Computed values

amorphous form of ZrF4, top Zr atom (originally bonded to 6 F) carrying 3 Cl (the surface has 3 F fewer), A = 1.39 nm² per surface cell by r²SCAN+rVV10 (remark: a state may be metastable; one site of one small amorphous model) -> Bader partial charge on the zirconium atom 2.67 e, total Bader charge of the ligands -1.78 e, displacement of the Zr atom away from the surface 0.01 Å, minimum Zr-surface bond length 2.07 Å, CN of Zr to the surface (remaining bonds, excluding ligands) 4
m-ZrO2(-111) fluorinated to 18.0 F per nm², top Zr atom (originally bonded to already come out onto the surface, 6.4 Å from its site, and has 6 F) carrying 1 acac (the surface has 1 F fewer), reconstructed surface, 1.33 nm² cell by r²SCAN+rVV10 (remark: includes a rearrangement of the surface; the surface has many rebuilt forms, and lower ones may exist; the surface is metastable, as it has a lower form) -> Bader partial charge on the zirconium atom 2.79 e, total Bader charge of the ligands -0.47 e, displacement of the Zr atom away from the surface -0.30 Å, minimum Zr-surface bond length 2.10 Å, CN of Zr to the surface (remaining bonds, excluding ligands) 3
β-ZrF4 (100) surface, top Zr atom (originally bonded to 6 F) carrying 3 C2H5 (the surface has 3 F fewer), A = 1.54 nm² per surface cell by r²SCAN+rVV10 -> Bader partial charge on the zirconium atom 2.29 e, total Bader charge of the ligands -1.37 e, displacement of the Zr atom away from the surface 0.76 Å, minimum Zr-surface bond length 2.19 Å, CN of Zr to the surface (remaining bonds, excluding ligands) 3